{"compound": "Ti3Ge (titanium germanide)", "space_group": "Pm-3n, No. 223", "method": "r2SCAN", "d_NN(Ti–Ti) [Å]": 2.52, "shortest Ti–Ge distance [Å]": 2.82}
{"compound": "Lu2Te5O13", "space_group": "P-1, No. 2", "method": "r²SCAN+rVV10", "E_f [eV atom⁻¹]": -1.90}
{"compound": "Rh3Zn2", "space_group": "P4/mmm", "method": "r2SCAN", "volume [Å³ per atom]": 13.4}
{"compound": "La5Ni6Ga11 intermetallic", "space_group": "Cmmm, No. 65", "method": "r2SCAN", "average La Bader charge [e]": 1.37, "average Ni Bader charge [e]": -0.65, "average Ga Bader charge [e]": -0.27}
{"compound": "La2Y5Sc2", "space_group": "P-1", "method": "r2SCAN", "volume [Å³ per atom]": 32.5}
{"compound": "Mg14CrZn", "space_group": "Amm2", "method": "r2SCAN", "magnitude of C_Q(Zn) [MHz]": 3.85, "highest-frequency Zn NQR line [MHz]": 1.15}
{"compound": "C22H26CdN4O6", "space_group": "C2, No. 5", "method": "r²SCAN+rVV10 shifted to the HSE06 gap", "long-wavelength limit of the optical refractive index n_∞": 1.69, "ε_∞": 2.85, "index of refraction at 589 nm": 1.72, "optical anisotropy Δn in the long-wavelength limit": 0.106, "birefringence at 589 nm": 0.116, "reciprocal dispersive power": 36}
{"compound": "Li2CeO3 (lithium cerium oxide)", "space_group": "Cmmm, No. 65", "method": "r²SCAN shifted to the HSE06 gap", "refractive index for 589 nm light polarised parallel to the a-axis": 2.00, "b-axis refractive index at 589 nm": 1.85, "refractive index n in the crystallographic c direction at λ = 589 nm": 2.08}
{"compound": "FeNi14Rh intermetallic", "space_group": "Amm2, No. 38", "method": "r2SCAN", "n(Fe 3d) per atom summed over filled states": 6.6, "occupied Fe 3d band center relative to the Fermi level [eV]": -3.61, "n(Ni 3d) per atom summed over filled states": 8.8, "occupied Ni 3d band center relative to the Fermi level [eV]": -2.34, "n(Rh 4d) per atom summed over filled states": 8.4, "occupied Rh 4d band center relative to the Fermi level [eV]": -3.35}
{"compound": "ScPd14Te", "space_group": "P4/mmm", "method": "r2SCAN", "average QTAIM atomic volume of Sc [Å^3]": 9.8, "average QTAIM atomic volume of Pd [Å^3]": 15.7, "average QTAIM atomic volume of Te [Å^3]": 17.8}
{"compound": "Ni4Zn5Ga intermetallic", "space_group": "C2/m, No. 12", "method": "r2SCAN", "(ρλ)_max (worst transport axis) [×10⁻¹⁶ Ω m²]": 14.8}
{"compound": "MnTiO4 (manganese titanium oxide)", "space_group": "I-4m2, No. 119", "method": "r²SCAN+U", "electron effective mass for density of states calculations [m₀]": 0.32, "N_c at 300 K [cm^-3]": 4.5e+18, "energy separation to the next conduction band of the same spin [eV]": 1.12, "exchange splitting between the conduction band minima of the two spin channels [eV]": 1.74, "m_h [m₀]": 2.5, "valence-band density-of-states effective mass [m₀]": 2.8}